{"compound": "Zr2NiZn3", "space_group": "P63/mmc", "method": "DFT-PBEsol", "remark": "without LO-TO splitting", "top optical phonon [cm⁻¹]": 295}
{"compound": "SmNi4Sn2", "space_group": "I4/mcm", "method": "MACE-MPA-0 (machine-learned potential)", "remark": "without LO-TO splitting", "top optical phonon [cm⁻¹]": 240}
{"compound": "Sb2SSe2", "space_group": "R-3m", "method": "rev-vdW-DF2", "remark": "without LO-TO splitting", "top optical phonon [cm⁻¹]": 215}
{"compound": "Co3Ni2", "space_group": "R-3m", "method": "EAM (force field)", "remark": "without LO-TO splitting", "top optical phonon [cm⁻¹]": 302}
{"compound": "Co4PtNi3", "space_group": "R3m", "method": "EAM (force field)", "remark": "without LO-TO splitting", "top optical phonon [cm⁻¹]": 311}
{"compound": "CoPtNi5", "space_group": "R3m", "method": "EAM (force field)", "remark": "without LO-TO splitting", "top optical phonon [cm⁻¹]": 310}
{"compound": "Fe4PtPd2Ni3", "space_group": "P4mm", "method": "DFT-PBEsol", "remark": "without LO-TO splitting", "top optical phonon [cm⁻¹]": 283}
{"compound": "TaNbNi", "space_group": "Fmmm", "method": "PET-OMat-S (machine-learned potential)", "remark": "without LO-TO splitting", "top optical phonon [cm⁻¹]": 320}